DFT results

Ag2SiS3 (C2/c, no. 15) | PET-OMat-S (machine-learned potential) (remark: without LO-TO splitting) | highest phonon wavenumber at q = 0 (without LO–TO splitting) 518 cm-1
wurtzite MgTe, at 4 GPa | r²SCAN (remark: without LO-TO splitting) | highest phonon wavenumber at q = 0 (without LO–TO splitting) 294 cm-1
BaAuPb3 (I4mm, no. 107) | r²SCAN (remark: without LO-TO splitting) | highest phonon wavenumber at q = 0 (without LO–TO splitting) 121 cm-1
Pt2Al3 (I4/mmm, no. 139), on the lattice of Ru2Al3 | HSE06 (remark: without LO-TO splitting) | highest phonon wavenumber at q = 0 (without LO–TO splitting) 397 cm-1
SnSi3 (Imm2), +0.8% uniaxial strain along [001] | CHGNet 0.3.0 (machine-learned potential) (remark: without LO-TO splitting) | highest phonon wavenumber at q = 0 (without LO–TO splitting) 353 cm-1
Ge3Si3C2 (Pmm2, no. 25) | r²SCAN (remark: without LO-TO splitting) | highest phonon wavenumber at q = 0 (without LO–TO splitting) 635 cm-1
stannite Ag2CdSnSe4, +4.5% biaxial strain in the (110) plane, other dimensions held | r²SCAN (remark: without LO-TO splitting) | highest phonon wavenumber at q = 0 (without LO–TO splitting) 207 cm-1
Fe7Ni (R-3m, no. 166) | EAM (force field) (remark: without LO-TO splitting) | highest phonon wavenumber at q = 0 (without LO–TO splitting) 277 cm-1
K3H2Br (P-3m1) | r²SCAN (remark: without LO-TO splitting) | highest phonon wavenumber at q = 0 (without LO–TO splitting) 715 cm-1
SnSiGe2 (Pm), +1% uniaxial strain along [010] | r²SCAN (remark: without LO-TO splitting) | highest phonon wavenumber at q = 0 (without LO–TO splitting) 382 cm-1
LuRhF6 (R-3, no. 148) | PBEsol (remark: without LO-TO splitting) | highest phonon wavenumber at q = 0 (without LO–TO splitting) 620 cm-1
LaYCu2Al6 (Amm2, no. 38), on the lattice of LaYCu2In6 | MACE-MPA-0 (machine-learned potential) (remark: without LO-TO splitting) | highest phonon wavenumber at q = 0 (without LO–TO splitting) 228 cm-1
Mg2Hg3Zn3S8 (P3m1, no. 156) | r²SCAN (remark: without LO-TO splitting) | highest phonon wavenumber at q = 0 (without LO–TO splitting) 398 cm-1
Ca3MnC4 (C2/m, no. 12) | r²SCAN (remark: without LO-TO splitting) | highest phonon wavenumber at q = 0 (without LO–TO splitting) 1529 cm-1
spinel CdIn2O4 (Fd-3m, no. 227), +1% uniaxial strain along [001], other dimensions held | r²SCAN (remark: without LO-TO splitting) | highest phonon wavenumber at q = 0 (without LO–TO splitting) 593 cm-1
In2S2Te (I41md) | PET-OMAD-S (machine-learned potential) (remark: without LO-TO splitting) | highest phonon wavenumber at q = 0 (without LO–TO splitting) 333 cm-1